When beta1-Cu3Al in Fm-3m (+1.5% biaxial strain in the (110) plane) is calculated with GGA-PBEsol, the density of states within about 0.2 eV of the Fermi level is 0.268 states/eV per atom, the mean Fermi velocity is 11.72 10⁵ m/s, the energy relative to the unstrained cell is 4.714 meV/atom and the mean in-plane stress, positive in tension is 4.317 GPa.

We ran LDA on monoclinic CoCr2Se4 in C2/m (+1.5% (001) biaxial strain) (remark: doubtful) and found that its density of states within about 0.2 eV of the Fermi level is 0.825 states/eV per atom, its spin polarisation near the Fermi level is 23.10 % and its largest spin moment on one atom is 2.521 μB.

When MoP in P-6m2 (+1.2% shear strain between [11-20] and [0001]) is calculated with r2SCAN+D3(BJ)-ATM, the density of states within about 0.2 eV of the Fermi level is 0.368 states/eV per atom, the mean Fermi velocity is 6.454 10⁵ m/s, the energy relative to the unstrained cell is 1.170 meV/atom and the shear stress is 2.182 GPa.

When hexagonal ZrMnGe in P-62m (in the unit cell of TaMnGe) is calculated with r²SCAN, the density of states within about 0.2 eV of the Fermi level is 0.434 states/eV per atom, the spin polarisation near the Fermi level is 34.24 % and the largest spin moment on one atom is 2.822 μB.

We ran LDA on rhombohedral V3Cr3Ge2 in R32 and found that its density of states within about 0.2 eV of the Fermi level is 0.502 states/eV per atom.

We ran GGA-PBEsol on Mo7Ni3 in C2/m and found that its density of states within about 0.2 eV of the Fermi level is 0.787 states/eV per atom.

When orthorhombic AuCuAgSn in Ama2 (in the unit cell of AuCuNiSn) is calculated with r²SCAN, the density of states within about 0.2 eV of the Fermi level is 0.240 states/eV per atom.

When rhombohedral Mn2S3 in R-3c is calculated with PBEsol+SOC, the density of states within about 0.2 eV of the Fermi level is 0.549 states/eV per atom, the largest spin moment on one atom is 2.123 μB and the largest orbital moment on one atom, in size is 0.008 μB.

When Mo3Ga2 in P4/mbm (on the lattice of Mo3Al2) is calculated with WC, the density of states within about 0.2 eV of the Fermi level is 0.767 states/eV per atom.

When orthorhombic IrFeZn6 in Pmm2 is calculated with optPBE-vdW (remark: not the ground state), the density of states within about 0.2 eV of the Fermi level is 0.564 states/eV per atom, the spin polarisation near the Fermi level is -40.24 % and the largest spin moment on one atom is 2.123 μB.

When Cu5AgP in P4/mmm (+2.25% shear strain between [110] and [001]) is calculated with LDA, the density of states within about 0.2 eV of the Fermi level is 0.323 states/eV per atom, the energy relative to the unstrained cell is 1.174 meV/atom and the shear stress is 1.161 GPa.

When rhombohedral Sc4PdPt2Ga in R-3m is calculated with r²SCAN, the density of states within about 0.2 eV of the Fermi level is 0.518 states/eV per atom, the shear modulus (Hill average) is 42.87 GPa, the Young's modulus (Hill average) is 115.5 GPa, the elastic constant C11 is 192.5 GPa, the elastic constant C12 is 98.14 GPa and the elastic constant C13 is 87.84 GPa.

We ran LDA on tetragonal Nb2Co3Al in P4/mmm ((110) biaxial strain, ε_∥ = +4.5%, ε_⊥ = 0) and found that its density of states within about 0.2 eV of the Fermi level is 0.998 states/eV per atom.

When tetragonal Sr2Pt3AuGa4 in P-4m2 is calculated with HSE06, the density of states within about 0.2 eV of the Fermi level is 0.379 states/eV per atom.

When D03 Ni3Sn (at p = 8 GPa) is calculated with LDA, the density of states within about 0.2 eV of the Fermi level is 0.663 states/eV per atom and the mean Fermi velocity is 4.864 10⁵ m/s.

When tetragonal Nb2Pb in I4/mmm is calculated with TPSS, the density of states within about 0.2 eV of the Fermi level is 0.471 states/eV per atom and the mean Fermi velocity is 4.404 10⁵ m/s.

When tetragonal SbPSe in P4/nmm is calculated with SCAN+rVV10 (remark: doubtful), the density of states within about 0.2 eV of the Fermi level is 0.426 states/eV per atom.

When Zr5Si4 in R-3m is calculated with WC, the density of states within about 0.2 eV of the Fermi level is 0.353 states/eV per atom.

When orthorhombic Mg3Pt3Al2 in Immm is calculated with MS1, the density of states within about 0.2 eV of the Fermi level is 0.281 states/eV per atom.

When hexagonal La2PdNiBi2 in P-6m2 is calculated with GGA-PBEsol, the density of states within about 0.2 eV of the Fermi level is 0.525 states/eV per atom, the shear modulus (Hill average) is 26.09 GPa, the Young's modulus (Hill average) is 70.55 GPa, the elastic constant C11 is 135.1 GPa, the elastic constant C12 is 103.2 GPa and the elastic constant C13 is 49.15 GPa.

We ran r²SCAN on rhombohedral CoPd2PtTe6 in R-3 and found that its density of states within about 0.2 eV of the Fermi level is 0.466 states/eV per atom.

When monoclinic MgSnAs2 in Cm is calculated with r²SCAN, the density of states within about 0.2 eV of the Fermi level is 0.065 states/eV per atom.

We ran MS1 on cubic Cd3PbTe4 in Pm-3m and found that its density of states within about 0.2 eV of the Fermi level is 0.245 states/eV per atom.

When tetragonal VZrS4 in I-4 is calculated with GGA-PBEsol, the density of states within about 0.2 eV of the Fermi level is 0.645 states/eV per atom, the spin polarisation near the Fermi level is 89.41 % and the largest spin moment on one atom is 0.807 μB.